Calculated properties

1. bare Ru(0001), reaction HfCl4 → HfCl3* + Cl* at a full inhibitor layer of p-toluidine (bound by toluidine → C7H8N* + ½ H2; 1.9 per nm²), 1.57 nm² cell, gas at 10 Pa: transition-state theory on rev-vdW-DF2//r2SCAN+rVV10 (remark: not checked against measurements; an unconfirmed saddle; the inhibitors move aside, over an unknown barrier; the top may be a constrained point on the way into the layer; with estimated vibrations) decadic logarithm of the rate coefficient in s⁻¹ for reaction out of the adsorbed state at 250 °C 11.0, log10 k_r (reverse reaction, k_r in s⁻¹) at 250 °C 8.8, log10 of the forward turnover frequency in s⁻¹ at 250 °C, neglecting the reverse reaction 4.1
2. TiN(111) slab with NH groups filling all the positions that would continue the N sublattice, reaction N-H* + MoOCl4 → N-MoOCl3* + HCl, 0.93 nm² supercell: RPBE//r2SCAN+rVV10 (remark: r2SCAN+rVV10 missed its lab check on barriers; its electronic state is in doubt; the path was followed in a higher electronic state; the saddle may be that of another motion) E_TS − E(separated reactants) 0.61 eV